Simulation summary

When a surface Pd atom (bonded to H and 9 Pd; level with the adsorbate-free surface's top heavy atom; one of 3 alike) beside reacted HBr (split into Br (on Pd) and H (on Pd)) on pristine Pd(111) (adsorbed at a surface density of 0.95 × 10¹⁴ per cm²) is calculated with r2SCAN+rVV10 (remark: other products may be lower), the bond length Pd-H is 1.80 Å, the shortest bond length Pd-Pd is 2.71 Å and the longest bond length Pd-Pd is 2.79 Å.
When adsorbed OH on bare amorphous Al<sub>2</sub>O<sub>3</sub> (associative (non-dissociative) adsorption at 0.90 nm⁻²) is calculated with RPBE-D3//r2SCAN+rVV10 (remark: not checked against measurements; one small patch, and a learned potential made the glass; a bond of the surface opens), the adsorption energy (negative if bound) is -1.98 eV.
We ran r2SCAN+rVV10 on the reaction O-Co(C5H5)* + H2S → O-Co(SH)* + CpH (co-reactant's ligand exchange; following O-H* + CoCp2 → O-Co(C5H5)* + CpH; the grafted Co is bonded to one O and one OH of the surface) on α-cristobalite SiO<sub>2</sub>(101) with 4.9 single Si-OH groups per nm² (1.63 nm² supercell) (remark: not checked against measurements; the reference surface isn't in its lowest form) and found that its desorption energy of the gaseous product is 1.05 eV.
When the etch step (*C)3Si• + SF6(g) → (*C)3SiF + SF5(g) (the dangling bond taking F from SF6) on 4H-SiC(0001) with a single hydrogen atom chemisorbed on each first-layer Si atom (cell area 0.98 nm²) is calculated with transition-state theory on HSE06-D3(BJ)//r2SCAN+rVV10 with a ωB97M-V cluster correction (remark: r2SCAN+rVV10 missed its lab check on barriers; on the hexagonally stacked one of this polytype's two terraces; semilocal DFT tends to lower or remove radicals' barriers), the log10 of the rate of crossing the barrier in s⁻¹ (from the gas at 1 Torr, per free site, 25 °C) is -2.2, the log10 of the rate of crossing the barrier in s⁻¹ (from the gas at 1 Torr, per free site, 250 °C) is 0.3, the log10 of the rate of crossing the barrier in s⁻¹ (from the gas at 1 Torr, per free site, 600 °C) is 1.9, the log10 of the rate constant of crossing the barrier in s⁻¹ (from the adsorbed state, 25 °C) is 6.4 and the log10 of the rate constant of crossing the barrier in s⁻¹ (from the adsorbed state, 250 °C) is 9.4.
We ran r2SCAN ΔSCF on r2SCAN+rVV10 geometries on an O atom (bonded to H and O, and to Hf of the surface) of intact adsorbed H2O2 on clean (001)-oriented monoclinic HfO<sub>2</sub> surface (adsorbed at a surface density of 0.95 × 10¹⁴ per cm²) (remark: not checked against measurements; the surface is metastable, as it has a lower form; at best metastable, as a reacted form is lower; a bond of the surface opens) and found that its initial-state part of the O 1s shift (relative to O bonded to H and O in gaseous H2O2) is 2.55 eV.
We ran DFT (r2SCAN) on an O atom (neighbours Ga at 1.82 Å (which has 4 O), Zn at 1.95 Å (3 O), Ga at 2.07 Å (6 O); 2.59 Å from the defect) at interstitial H (charge -1; as H on metal; nearest metals Ga at 1.6 Å, Zn at 2.2 Å, Zn at 2.6 Å, Ga at 3.1 Å and Ga at 3.2 Å) in In-Ga-Zn oxide (amorphous, 1:2:1 metal atomic ratio) (remark: such values missed their lab check; a learned potential made the glass; usually not the lowest form at this charge; includes a lasting rearrangement of the glass) and found that its quadrupole coupling C_Q of ¹⁷O is 5.44 MHz and its field-gradient asymmetry η is 0.67.
We ran optB88-vdW//rev-vdW-DF2 on ring adsorbate cyclo[CH<sub>2</sub>CH<sub>2</sub>CH<sub>2</sub>CH<sub>2</sub>CH<sub>2</sub>] on MoSi<sub>2</sub>(110), tetragonal, Mo/Si-terminated (remark: the same calculation in rev-vdW-DF2 missed its lab check on binding energies) and found that its harmonic free energy of adsorption at 10 Pa (200 °C) is 0.47 eV, its harmonic free energy of adsorption at 10 Pa (300 °C) is 0.71 eV and its harmonic free energy of adsorption at 10 Pa (400 °C) is 0.94 eV.
When the reaction HCOOH* → HCO* + OH* on Rh(111) precovered with 2.5 Me-amd per nm² (1.57 nm² cell, Me-amd: N,N'-dimethylacetamidinate) is calculated with harmonic transition-state theory on rev-vdW-DF2 (remark: this method missed its lab check on clean surfaces' barriers; the barrier may be too high, as the path starts above the reactants' lowest state), the log10 of the forward rate constant in s⁻¹ (200 °C) is 5.6, the log10 of the forward rate constant in s⁻¹ (300 °C) is 6.5, the log10 of the forward rate constant in s⁻¹ (400 °C) is 7.2 and the log10 of the backward rate constant in s⁻¹ (300 °C, per site at unit coverages) is 7.1.
When SiGe (F-43m) with O on 3.12% of the Si sites (7.3×10²⁰ cm⁻³) (ordered alloy, periodic array of neutral dopants, at the undoped r2SCAN lattice, site symmetry 3m, no spin-orbit coupling) is calculated with LAK on r2SCAN geometries (remark: not checked against measurements; another form is close in energy, and other methods may prefer it; other states lie between the host-like edges), the calculated change in the band gap on doping (between the host-like band edges) is 0.195 eV.
We ran DFT (r2SCAN) on a Zn atom (bonded to 4 O; 3.24 Å from the defect) at an O vacancy holding one H (charge -1; as H on metal; the missing O was bonded to 1 In, 1 Ga and 1 Zn; nearest metals Zn at 1.7 Å, Ga at 1.7 Å, In at 2.3 Å, In at 2.8 Å and Zn at 3.2 Å) in In-Ga-Zn oxide (amorphous, 2:1:3 metal atomic ratio) (remark: not checked against measurements; a learned potential made the glass; it may ionize in a larger cell; metals trap two of the electrons, and in HSE06 such forms are almost never as stable as charge +1; without the cell's charged background, about 0.2 eV higher per unit of positive charge; with the core hole its sign may differ) and found that its initial-state Zn 1s binding-energy shift (relative to its element's mean in the defect-free film) is -0.14 eV and its initial-state Zn 1s binding-energy shift (relative to the same atom without the defect) is -0.13 eV.
When interstitial H near the interface of Al2O3 on cation-terminated In0.5Ga0.5As(001) (5.1 Å into the amorphous Al2O3 from interface 1, the upper cation-terminated (001) face of In0.5Ga0.5As against Al2O3, bonded to 1 O at charge +1, bonded to 2 Al at charge -1) is calculated with DFT (r2SCAN) (remark: one site in one model; one charge is only metastable; includes a wider rearrangement of the stack; the same calculation in HSE06 missed its lab check), the transition level above valence band of In0.5Ga0.5As (+1/-1) is 1.90 eV.
We ran r2SCAN+rVV10 on the reaction In-O + HCl → In-Cl + H-O of one molecule with one In-O bond in a-InGaZnO<sub>4</sub> (one 2.09-Å bond chosen as typical, the In under attack bonded to 5 O, the departing O to 1 Ga, 1 Zn and 1 In at 102° and 137° to that bond) (remark: a learned potential made the glass; other bonds change too; the molecule falls apart with no barrier; the attacked bond doesn't fully break) and found that its zero-point correction to the reaction energy (from the free gas and the empty glass) is 0.16 eV.
When an unsupported (001) film with a thickness of 1.17 nm, made of tetragonal tantalum arsenide (I4<sub>1</sub>md) (8 atomic planes, different top and bottom terminations (top: Ta), ordered array of 8.4 F adatoms per nm² on the upper surface, at 300 K, current flow in the better-conducting in-plane ⟨100⟩ direction) is calculated with DFT (r2SCAN) (remark: not checked against measurements), the ballistic conductance per width is 5.91 G₀/nm, the ballistic conductance per cross-sectional area is 0.391 ×10¹⁵ S/m², the ratio to the bulk's ballistic conductance per area is 9.57 and the ratio to the bulk's conductivity (at the same constant relaxation time) is 7.91.
When a defect pair of Be replacing Ga and a Sb monovacancy in gallium antimonide (minimum-energy configuration at every charge state) is calculated with DFT (r2SCAN) (remark: not checked against measurements), the relaxation volume (charge +2, Fermi level at the valence band top) is 16.3 Å³, the relaxation volume (charge +2, Fermi level at the conduction band bottom) is 61.5 Å³, the slope of the formation energy with tensile biaxial strain in the (001) plane (charge +2, Fermi level at the valence band top) is -63 meV/%, the slope of the formation energy with tensile strain under uniaxial stress along [110] (charge +2, Fermi level at the valence band top, minimum over orientations) is -34 meV/% and the slope of the formation energy with tensile strain under uniaxial stress along [110] (charge +2, Fermi level at the valence band top, maximum over orientations) is -27 meV/%.
We ran DFT (r2SCAN) on a defect pair of Al replacing Ga and the N self-interstitial in gallium(III) nitride (charge +2, C1 symmetry, local vibrational mode: the 4th highest of 8, in a phonon gap) and found that its share of the mode's kinetic energy (on a nearby N) is 0.29, its share of the mode's kinetic energy (on the defect's Al) is 0.19, its share of the mode's kinetic energy (on the defect's N) is 0.09, its share of the mode's kinetic energy (on an N 1.18 Å from the defect's N) is 0.07, its share of the mode's kinetic energy (on an N 1.86 Å from the defect's Al) is 0.06 and its share of the mode's kinetic energy (on an N 1.85 Å from the defect's Al) is 0.05.
We ran RPBE//rev-vdW-DF2 on MoI<sub>4</sub> adsorbed on Si-terminated Mo<sub>3</sub>Si(110) precovered with 5.9 I per nm² (supercell area of 1.35 nm²) (remark: the same calculation in rev-vdW-DF2 missed its lab check on clean surfaces) and found that its adsorption energy (negative if bound) is 0.27 eV.